Simulation summary

GeO6Sr2Zr (Fm-3m), germanium-site aluminum, substituted fraction x = 1/4 / vdW-DF2 (remark: doubtful) / cell spin magnetic moment: 0.000 μB / maximum site-projected spin moment: 0.000 μB
CoNi4 (R-3m) / r²SCAN / density of states N(E) averaged over approximately EF ± 0.4 eV: 1.091 states/eV per atom / spin polarisation near the Fermi level: -74.68 % / maximum site-projected spin moment: 1.893 μB
AuTi4Zn (P4/mmm), titanium-site zirconium (next to 8 Ti and 4 Zn), substituted fraction x = 1/16 / rVV10 (remark: doubtful: it includes the strain energy of another functional's geometry) / substitutional energy: 0.14 eV
RuAl2 (Fddd), Li substituting for Al, 1 in 16 / GGA-PBEsol / calculated energy of the lowest unoccupied state relative to the highest occupied state: 0.000 eV
Ta6S11Br (P3), far pair / r2SCAN+D3(BJ) (remark: doubtful: the cells may differ in a second way, such as a distortion that only some of them made, so their differences needn't come from the stated change) / binding energy Eb of the defect pair (negative for attraction): -0.297 eV
beta-cristobalite SiO2 (I-42d) / HSE06 / photon energy at which the absorption coefficient reaches 10 μm⁻¹: 9.718 eV / 589 nm reflectivity: 2.934 % / refractive index n (λ = 589 nm): 1.413 / imaginary refractive index (589 nm): 0.000 / refractive index n (λ = 193 nm): 1.489 / imaginary refractive index (193 nm): 0.000; vs measured: SiO2 (quartz, P3121): refractive index = 1.553 (at 589.3 nm, 293 K)
BiCa2Pd2(010) slab (C2/c), 5.6-Å-thick slab / r2SCAN+SOC / calculated band gap: 0.00 eV
AgCNO (Cmcm), silver-site chromium, with 25% chromium / r2SCAN+D3(BJ) / a-axis length: 3.722 Å / b: 10.45 Å / lattice parameter c: 6.012 Å / average distance from the dopant site to its 2 nearest neighbors: 2.064 Å / volume change per atom: -1.204 %
AuPSr (P2_13) / PBEsol+D3 / calculated direct band gap: 0.983 eV
AuZn2Zr(110) slab (Fm-3m), 6.7-Å-thick slab / r²SCAN / density of states N(E) averaged over approximately EF ± 0.2 eV: 0.548 states/eV per atom
BaMgBiH (P4/nmm), (100) surface, 9.4 Å film / HSE06 / calculated band gap: 1.55 eV
AsBNb2 (P6_3/mmc), arsenic-site antimony, substituted fraction x = 1/8 / LDA / density of states N(E) averaged over approximately EF ± 0.4 eV: 0.319 states/eV per atom
GaHfRu (P-62m) / SevenNet-l3i5 (machine-learned potential) / average volume per atom: 16.4 Å³/atom
OZr3 (R-3c), zirconium-site palladium, substituted fraction x = 1/24 / BEEF-vdW / density of states N(E) averaged over approximately EF ± 0.4 eV: 0.697 states/eV per atom
Pt4Sr3Zn4 (I-42m), neutral carbon in an interstitial position, 33 atoms per supercell / r2SCAN+SOC / density of states N(E) averaged over approximately EF ± 0.4 eV: 0.362 states/eV per atom
Si10Ta2W3 (C2/m) / OFR2 (remark: doubtful: it includes the strain energy of another functional's geometry) / formation enthalpy: -0.33 eV per atom
Al2As5B2In(010) slab (Cm), 5.6-Å-thick slab / HISS / electron affinity (EA): 4.79 eV
AsPt(10-10) slab (P6_3/mmc), 10.1-Å-thick slab / HISS / calculated band gap: 0.00 eV
Cr4V5Zn (P4/mmm) / MACE-MPA-0 (machine-learned potential) / average volume per atom: 12.8 Å³/atom
SbSc2Se(11-20) slab (P-6m2), 3.9-Å-thick slab / mBEEF (remark: doubtful: it includes the strain energy of another functional's geometry) / surface energy σ: 0.55 J/m2
B8 AlP, aluminum-site germanium, substituted fraction x = 1/36 / r2SCAN+D3(BJ) / substitutional energy: 1.59 eV
MoP4TaW2 (P3m1), tungsten-site bismuth (site 1 of 2), substituted fraction x = 1/8 / HSE06 / substitutional energy: 5.44 eV
LaPdTl (P31m), thallium-site lead, substituted fraction x = 1/9 / optPBE-vdW / density of states N(E) averaged over approximately EF ± 0.4 eV: 0.639 states/eV per atom
HfTa4Nb2C7 (P-1), neutral H interstitial, 28-atom cell, from the pure elements / HSE06 (remark: doubtful: it includes the strain energy of another functional's geometry) / formation energy: 1.72 eV